DFT results

According to hybrid DFT (HSE06), tetragonal Cu2BaO3 in I4_1/amd has a calculated minimum direct band gap of 2.76 eV, a crystal density of 5.99 g cm⁻³ and an E_compound − E_competing phases of 37 meV atom⁻¹.